Q: What does r²SCAN give for an ordered alloy formed by replacing 1 out of every 8 Al atoms with C in AlN (P6₃mc) (wurtzite-type, uncharged Al₇CN₈ cell in space group P3m1, under pure shear stress along [-12-10] on (10-10), remaining stresses relaxed) (remark: run without spin, though a magnetic state lies lower at the highest stress)?
A: The length of the most stretched Al–N bond at 0% shear strain is 1.991 Å, the length of the most stretched Al–N bond at 1.4% shear strain is 1.997 Å, the length of the most stretched Al–N bond at 3.5% shear strain is 2.009 Å, the length of the most stretched Al–N bond at 7% shear strain is 2.034 Å, the length of the most stretched Al–N bond at 10.5% shear strain is 2.065 Å and the length of the most stretched Al–N bond at 14% shear strain is 2.101 Å.